Simulation summary

Within r²SCAN, Ba2Zn2SiPb (Amm2) is found to have an electronic DOS in a window of about ±0.4 eV centered on the Fermi energy of 0.338 states/eV per atom. Fe5NiGa2 (I4/mmm) was studied in LDA, where its electronic DOS in a window of about ±0.4 eV centered on the Fermi energy equals 0.883 states/eV per atom, its spin polarization ratio near the Fermi energy equals -29.29 % and its highest spin magnetic moment among all atomic sites equals 2.300 μB. AuAg2 (I4/mmm) (on the lattice of Pd2Au) was studied in r²SCAN, where its electronic DOS in a window of about ±0.2 eV centered on the Fermi energy equals 0.257 states/eV per atom and its avg. Fermi velocity vF equals 12.52 10⁵ m/s. Ag2AlBS4 (I-4) (+0.75% biaxial strain in the (001) plane) was studied in r²SCAN, where its out-of-plane strain ε⊥ for the (001) orientation equals -1.116 %. Al3Ni5 (Cmmm) (+2% biaxial strain in the (100) plane) was studied in EAM (force field) (remark: doubtful: it relaxed to a cell whose proportions differ from the given one's by over 8%), where its strain energy per atom equals 1.730 meV per atom and its average in-plane stress (σxx + σyy)/2 (tensile > 0) equals 0.959 GPa. Au3BiS4 (I-42m) was studied in r²SCAN, where its calculated energy gap equals 0.00 eV. BiZrLi (P4/nmm) (on the lattice of ScZrBi) was studied in N12, where its electronic DOS in a window of about ±0.2 eV centered on the Fermi energy equals 1.112 states/eV per atom. Within r²SCAN, HgZn4Te5 (Imm2) is found to have a lowest zone-centre optic mode frequency (negative when imaginary) of 25.98 1/cm, a lattice thermal conductivity at 300 K, averaged over x, y and z of 3.095 W/m-K and an average lattice thermal conductivity of the isotopically pure crystal at 300 K of 3.143 W/m-K. Within optB88-vdW, Mn5Si (Cmmm) is found to have an electronic DOS in a window of about ±0.2 eV centered on the Fermi energy of 1.239 states/eV per atom, a spin polarization ratio near the Fermi energy of 37.71 % and a highest spin magnetic moment among all atomic sites of 2.136 μB. SnZnAu2S4 (I-42m) (on the lattice of Ag2ZnSnS4) was studied in HSE06, where its calculated lowest direct band-gap energy E_dir equals 0.392 eV. Within PBEsol, ordered Cs0.5K0.5HCl2 (I422) is found to have a static dielectric constant κ of 11.2. PtPdBa2Te2 (Pc) was studied in HISS, where its mh* (harmonic average over directions) equals 0.248 m₀ and its mixing energy relative to BaPdTe and BaPtTe in the I41md structure equals 0.766 meV per atom. Within PET-OMat-S (machine-learned potential), Ba3Sb2O8 (R-3m) (+2.4% biaxial strain in the (0001) plane) is found to have a strain energy per atom of 5.647 meV per atom and an average in-plane stress (σxx + σyy)/2 (tensile > 0) of 1.965 GPa. SnSi7 (Pmm2) (on the lattice of GeSi7) was studied in evGW0@r2SCAN, where its calculated energy gap equals 0.75 eV. Within r²SCAN, IrNaSe2 (P-3m1) is found to have an E_f of -0.76 eV per atom. Within r²SCAN, TiCsFrCl6 (F-43m) is found to have a CBM effective mass of 3.13 m₀. GaPSSe3 (P1) was studied in r²SCAN, where its static dielectric constant κ equals 8.8. B5PAs2Sb2 (Imm2) was studied in optPBE-vdW, where its calculated energy gap equals 0.48 eV. NdCsO2 (R-3m) was studied in vdW-DF2 (remark: doubtful: the run may have ended in a false, metastable or unconverged electronic or spin state), where its highest spin magnetic moment among all atomic sites equals 2.899 μB. Mg5ZnO6 (P-6m2) (+2% biaxial strain in the (11-20) plane, other dimensions held) was studied in PET-OMAD-S (machine-learned potential), where its strain energy per atom equals 7.912 meV per atom and its average in-plane stress (σxx + σyy)/2 (tensile > 0) equals 5.464 GPa. Within HSE06+BSE, wolframite TaInO4 (+4.5% shear strain between [100] and [010]) is found to have a binding energy of the first direct exciton of 0.514 eV and a refractive index at 589 nm including excitonic effects of 2.231. Within WC, Sn2GaCuBa (I4mm) (on the lattice of BaPtGaSn2) is found to have an electronic DOS in a window of about ±0.2 eV centered on the Fermi energy of 0.341 states/eV per atom. VLaO4 (I4_1/a) (at 1.5 GPa) was studied in r2SCAN+D3(BJ)-ATM, where its calculated lowest direct band-gap energy E_dir equals 3.624 eV. Within B1WC, chalcopyrite BeSiN2 is found to have a calculated lowest direct band-gap energy E_dir of 4.763 eV.